Simulation summary

Task: estimate the mBJ+SOC result for Al<sub>2</sub>GaP<sub>3</sub> [#156] (at the lattice parameters of InAl<sub>2</sub>P<sub>3</sub>).
Answer: computed energy band gap 2.5 eV

Task: estimate the SCAN result for GeBiSb<sub>3</sub>Te<sub>7</sub> [#156] (biaxially strained by +0.75% in the (0001) plane).
Answer: computed energy band gap 0.3 eV

Task: estimate the PW91 result for PtRb<sub>2</sub>C<sub>2</sub> [#164].
Answer: computed energy band gap 1.2 eV

Q: What does DFT (PBEsol) give for RuTiP [#189] (at 2 GPa)?
A: The computed energy band gap is 0.0 eV.
When RuTiP (C22 (Fe2P type), P-62m) at ambient pressure is measured, the band gap is 0 eV (a metal, no gap).

Task: estimate the WC result for TaTiSi<sub>4</sub> [#22].
Answer: computed energy band gap 0.0 eV

Task: estimate the DFT (PBEsol) result for TaSi<sub>2</sub>C<sub>3</sub> [#156] (biaxially strained by -1.6% in the (0001) plane).
Answer: computed energy band gap 0.0 eV

Task: estimate the LAK result for HfNbO4 [No. 88].
Answer: computed energy band gap 0.0 eV

Task: estimate the DFT (PBEsol) result for tetragonal Al2ScLuO6 [P4/mmm] (lattice fixed to that of LuYAl2O6).
Answer: computed energy band gap 1.7 eV